| Formula | Space group | Functional | Average volume per atom [Å³/atom] |
|---|---|---|---|
| Pt2FeAl | Pmmm | DFT (r2SCAN) | 14 |
| C12H14N2O6P2Zn | P-1 | r2SCAN+rVV10 | 9 |